Within r2SCAN+rVV10, VTe3 (Cmcm, No. 63) is found to have a vanadium 3d density of states at the Fermi energy per eV per vanadium atom of 0.67, a tellurium 5s density of states at the Fermi energy per eV per tellurium atom of 0.012 and a tellurium 5p density of states at the Fermi energy per eV per tellurium atom of 0.26.
Within r2SCAN+rVV10, Cs3Cd2Br5Cl2 (I4/mmm) is found to have an effective mass of electrons in the (001) plane of 0.29 m_0 and an electron effective mass along c of 3.9 m_0.
Within r2SCAN+rVV10, La3AuSiSe7 (P6_3, No. 173) is found to have a dE_g/dP of -21.2 meV/GPa, a calculated band-gap deformation potential dE_g/d ln V of 1.28 eV, a calculated derivative of the smallest direct gap with respect to ln V of 0.59 eV and a modulus of hydrostatic compression of 60.5 GPa.
Within DFT (r2SCAN), Sr2AgFe2N3 (C2/c, No. 15) is found to have an effective mass of holes in a direction inclined at 3° to [10−1] of 0.69 m_0, a mh* (∥ b) of 4.3 m_0 and an effective mass of holes in a direction inclined at 3° to [101] of 7.9 m_0.
Ni2RhSb (P4/mmm, No. 123) was studied in DFT (r2SCAN), where its calculated band gap equals 0.00 eV.
La2PdPt4Si3 (P-4m2) was studied in DFT (r2SCAN), where its n(La 5d) per atom summed over filled states equals 2.1, its barycentre of the filled part of the La 5d band referenced to the Fermi energy equals -3.00 eV, its n(La 4f) per atom summed over filled states equals 0.2, its barycentre of the filled part of the La 4f band referenced to the Fermi energy equals -2.26 eV, its n(Pd 4d) per atom summed over filled states equals 9.3 and its barycentre of the filled part of the Pd 4d band referenced to the Fermi energy equals -2.89 eV.
Within DFT (r2SCAN), FeCo6 (R-3, No. 148) is found to have an electronic density of states at the Fermi level N(EF) of 0.86 per eV per atom.
ScPtGe (P-62m, No. 189) was studied in DFT (r2SCAN), where its average Bader charge of Sc equals 1.67 e, its average Bader charge of Pt equals -1.61 e and its average Bader charge of Ge equals -0.06 e.
Within DFT (r2SCAN), CeV2O6(IO3) (Pbcm, No. 57) is found to have an E_form of -2.24 eV per atom.
Within r2SCAN+rVV10, Sr3CaS4 (Cmmm) is found to have an electron effective mass along b of 0.42 m_0, an electron effective mass along the a axis of 0.45 m_0 and an electron effective mass along c of 0.45 m_0.
Within DFT (r2SCAN), Rh2GaSn (P4/mmm) is found to have a plasma frequency of 4.59 eV, an RMS Fermi velocity of 6.01 ×10⁵ m/s, a ρλ of 15.8 ×10⁻¹⁶ Ω m², a lowest plasma frequency ωp of 3.80 eV, a highest plasma frequency ωp in any direction of 5.85 eV and a product of bulk resistivity and mean free path (ρ0λ) along the optimal axis of 10.2 ×10⁻¹⁶ Ω m².
Within DFT (r2SCAN), KBa2ReN4 (P2_1, No. 4) is found to have an E_form of -0.91 eV per atom.
Within r2SCAN+U, RbPu(CO3)2 (C2/c, No. 15) is found to have a n(C 2p) per atom summed over filled states of 1.4, a centre of gravity of the occupied C 2p states with respect to the top of the valence band of -8.00 eV, a n(O 2p) per atom summed over filled states of 4.7 and a centre of gravity of the occupied O 2p states with respect to the top of the valence band of -5.19 eV.
Within DFT (r2SCAN), Sr2PdHfO6 (Fm-3m, No. 225) is found to have an incompressibility of 176 GPa.
Sr3Pd4Sn4 (Immm, No. 71) was studied in DFT (r2SCAN), where its average Bader charge of Sr equals 1.43 e, its average Bader charge of Pd equals -0.89 e and its average Bader charge of Sn equals -0.18 e.
Within r2SCAN+rVV10, Cs6H5I (C2/m) is found to have a distance to the convex hull of 49 meV per atom, a cohesive energy Ec of 1.99 eV per atom, a calculated density of 3.57 g/cm^3 and an energy of formation including the spin-orbit interaction of -0.500 eV per atom.